crystal & functional & remark & defect segregation energy, E$_{seg}$, from the TaN bulk to the boundary (negative for attraction) [eV] \\
\hline
diffusion of the N vacancy along the (10-11) twin boundary in WC-type TaN & RPBE & not checked against measurements & -1.23 \\